Crystal, System, Theory, Remark, Base-10 logarithm of the uptake rate on Ru(0001) relative to SiO2 at 150 °C, Base-10 logarithm of the uptake rate on Ru(0001) relative to SiO2 at 350 °C
bare Ru(0001) versus amorphous SiO2 with 4.1 OH per nm², "initial uptake of (ethylcyclopentadienyl)(pyrrolyl)ruthenium after the inhibitor aniline (100 Pa; a full layer wherever it stays), precursor at 10 Pa", transition-state theory on optB88-vdW//r2SCAN+rVV10 (no better than guessing on published processes), "r2SCAN+rVV10 missed its lab check on sticking probabilities; first steps on ideal surfaces, not a film's selectivity; one patch of a glass that a learned potential made; the slab has a lower form; this approach missed its lab check on selectivity; uptake on Ru(0001) may be too high; uptake on SiO2 is rough", 0.0, 2.1